DFT results

wurtzite gallium mononitride, pair made of a vacant nitrogen site and a cadmium dopant on a gallium site, charge +1, spin 1/2, about Cs symmetry, nucleus: Ga with 4 N at 1.89 to 1.96 Å, 3.18 Å from the atom with the most spin | HSE06 (remark: this charge is never the stable one; the sign means little, as η is near 1) | quadrupole coupling eQVzz/h of ⁶⁹Ga -13.8 MHz | field-gradient asymmetry η 0.98